First-principles data

## CrFeRuSi (F-43m)
DFT (r2SCAN) results
largest spin moment within a sphere: 2.06 μB

## Y$_2$IrPd (P4/mmm)
DFT (r2SCAN) results
electrons per atom (filled shells, Y 4d): 2.0
band centre from the Fermi level (filled shells, Y 4d): -2.81 eV
electrons per atom (filled shells, Ir 5d): 8.0
band centre from the Fermi level (filled shells, Ir 5d): -2.67 eV
electrons per atom (filled shells, Pd 4d): 9.3
band centre from the Fermi level (filled shells, Pd 4d): -3.46 eV

## Cl₆Na₃Tm (R3̄, no. 148)
hybrid DFT (HSE06) results
remark: 4f levels left out
calculated least direct gap: 7.00 eV

## Ca4Ag2Zn (R-3m)
DFT (r2SCAN) results
interband ε2 (0.5 eV): 86
interband ε2 (0.75 eV): 68
interband ε2 (1 eV): 35
interband ε2 (1.25 eV): 18
interband ε2 (1.5 eV): 10
interband ε2 (2 eV): 4.1

## ScZrIrPt (F-43m)
DFT (r2SCAN) results
volume: 17.8 Å³/atom

## La$_2$ZnSi$_3$ (P-6m2)
DFT (r2SCAN) results
states at the Fermi level: 0.20 per eV per atom

## Ho$_4$PdGa$_{12}$ (Im-3m)
DFT (r2SCAN) results
formation energy: -0.65 eV/atom

## CoMnN2 (R3m)
DFT (r2SCAN) results
nearest neighbours (Mn–N): 1.75 Å
nearest neighbours (Co–N): 1.89 Å

## Ca$_2$Cu$_3$AuSn$_4$ (P-4m2)
DFT (r2SCAN) results
wavelength (dip in reflectance): 520 nm
reflectance (dip in reflectance): 38 %

## ScPdAu$_4$ (C2/m)
DFT (r2SCAN) results
resistivity times mean free path along worst axis: 17.1 ×10⁻¹⁶ Ω m²

## FeSe$_2$O$_5$ (Pbcn)
r²SCAN+U results
nearest neighbours (Se–O): 1.67 Å
nearest neighbours (Fe–O): 2.12 Å

## Sr$_6$PuO$_8$ (Fm-3m)
r²SCAN+U results
sizes of spin moments (with spin-orbit coupling, Pu): 3.40 μB
net spin moment (with spin-orbit coupling): 3.85 μB per formula unit

## Zn2GaSn (I-42d)
DFT (r2SCAN) results
interband ε2 (3 eV): 17
interband ε2 (5 eV): 4.0

## Ca$_4$YAu$_5$ (P4/mmm)
DFT (r2SCAN) results
unscreened plasma energy of free electrons: 5.93 eV
least unscreened plasma energy over polarisations: 5.39 eV
lowest plasmon: 10.89 eV
plasmonic quality −ε1/ε2 at 633 nm: 1.4
sunlight absorbed by an opaque piece: 31 %
daylight through a 10 nm film: 61 %

## TlHoSe$_2$ (R-3m)
r²SCAN+rVV10 results
elastic constant (C11): 85.7 GPa
elastic constant (C12): 23.5 GPa
elastic constant (C13): 31.2 GPa
elastic constant (C33): 81.7 GPa
elastic constant (C44): 31.1 GPa
elastic constant (C14): 12.6 GPa

## Cs$_2$AlBS$_4$ (Fddd)
r²SCAN+rVV10 results
electron effective mass: 0.83 m_e

## ordered Sr$_{0.5}$Ca$_{0.5}$Al (Amm2)
DFT (r2SCAN) results
permittivity at 633 nm (ε1): -2.6
permittivity at 633 nm (ε2): 13

## LaScGa$_2$ (P4/mmm)
DFT (r2SCAN) results
elastic constant (C11): 87.9 GPa
elastic constant (C12): 62.5 GPa
elastic constant (C13): 50.1 GPa
elastic constant (C33): 119 GPa
elastic constant (C44): 53.6 GPa
elastic constant (C66): 59.7 GPa

## Mg$_2$RhZn$_6$ (P-3m1)
DFT (r2SCAN) results
field gradient Vzz (Zn): -4.60 ×10²¹ V/m²
field gradient's asymmetry (Zn): 0.62
quadrupole coupling size (Zn): 13.6 MHz
highest NQR line (Zn): 3.82 MHz

## BaSrAs6 (Cm)
r²SCAN+rVV10 results
mean Bader basin volume (Ba): 26.3 Å³
mean Bader basin volume (Sr): 20.3 Å³
mean Bader basin volume (As): 27.3 Å³

## Mg$_5$RhCu$_4$ (P4/mmm)
DFT (r2SCAN) results
remark: metallic, and in good metals electrons carry most of the heat
bulk over shear modulus: 1.88
longitudinal sound speed: 5.23 km/s
transverse sound speed: 2.92 km/s
mean sound speed: 3.25 km/s
Debye temperature: 391 K
minimum lattice thermal conductivity: 1.0 W/(m K)

## InGa$_4$Al (C2/m)
DFT (r2SCAN) results
mean Bader charge (In): 0.24 e
mean Bader charge (Ga): -0.31 e
mean Bader charge (Al): 1.01 e

## Sr3BiSe4 (I4/mmm)
r²SCAN+rVV10 results
absorption of a small sphere in water (400 to 700 nm): 8.4 μm²/μm³
absorption of a small sphere in water (700 to 1350 nm): 30 μm²/μm³

## ZrPd$_6$Ag (P4/mmm)
DFT (r2SCAN) results
interband ε2 (0.5 eV): 44
interband ε2 (0.75 eV): 30
interband ε2 (1 eV): 20
interband ε2 (1.25 eV): 16
interband ε2 (1.5 eV): 16
interband ε2 (2 eV): 33